{"compound": "YMgSb2", "space_group": "P4/nmm", "method": "r2SCAN+rVV10", "magnitude of e²qQ/h at the Mg site [MHz]": 0.216, "highest ν_NQR(Mg) [MHz]": 0.065}
{"compound": "tin(IV) sulfide", "space_group": "R-3m", "system": "valence-band holes", "method": "HSE06 + spin-orbit coupling", "thermoelectric power at 600 K and a carrier density of 1e+18 cm⁻³ [μV K⁻¹]": 801, "thermoelectric power at 600 K and a carrier density of 1e+19 cm⁻³ [μV K⁻¹]": 603, "thermoelectric power at 600 K and a carrier density of 1e+20 cm⁻³ [μV K⁻¹]": 405, "thermoelectric power at 600 K and a carrier density of 1e+21 cm⁻³ [μV K⁻¹]": 215}
{"compound": "Ba6Pt3Au", "space_group": "P21/m", "method": "DFT-r2SCAN", "Au-site V_zz [×10²¹ V/m²]": -5.92, "Au-site field-gradient asymmetry parameter": 0.18, "magnitude of e²qQ/h at the Au site [MHz]": 78.2, "highest ν_NQR(Au) [MHz]": 39.3}
{"compound": "Ni3Cr2V(PO4)6", "space_group": "R3", "method": "DFT-HSE06", "largest absolute integrated magnetization in any Cr atomic sphere [μ_B]": 2.69, "largest absolute integrated magnetization in any Ni atomic sphere [μ_B]": 2.10, "largest absolute integrated magnetization in any O atomic sphere [μ_B]": 0.16}
{"compound": "Li4Ba3Sb4", "space_group": "Immm", "system": "negative charge carriers (e⁻)", "method": "r2SCAN + spin-orbit coupling", "remark": "The undoped crystal's own electrons and holes change the coefficient by 10 μV/K or more up to 10²⁰ per cm³ at 300 K, up to 10²⁰ at 600 K and up to 10²⁰ at 900 K, and the second set's often at heavier doping and lower temperature too. Those values, of which some even have their sign reversed, hang on the overlap, and on giving electrons and holes the same relaxation time. r2SCAN can close a real gap. HSE06 gives these bands a gap of 0.02 eV", "thermoelectric power at 300 K and a carrier density of 1e+19 cm⁻³ [μV K⁻¹]": -1}
{"compound": "Cu2HgSiTe3S", "space_group": "Cm", "system": "S vacancy", "method": "DFT-HSE06", "trap level E_t − E_v (-/0) [eV]": 0.69, "trap depth E_c − E_t (-/0) [eV]": 0.09, "trap level E_t − E_v (2-/-) [eV]": 0.78, "trap depth E_c − E_t (2-/-) [eV]": 0.00}
{"compound": "strontium aluminum niobate", "space_group": "Fm-3m", "system": "Ti_Nb, growth conditions most conducive to defect formation", "method": "r2SCAN with HSE06 band edges", "formation energy ΔE_f with the Fermi level at the center of the bandgap [eV]": -0.41}
{"compound": "Hg2GeO4", "space_group": "Fddd", "system": "interstitial Ge", "method": "r2SCAN+rVV10 with HSE06 band edges", "remark": "further charges may be stable", "trap level E_t − E_v (0/+) [eV]": 2.24}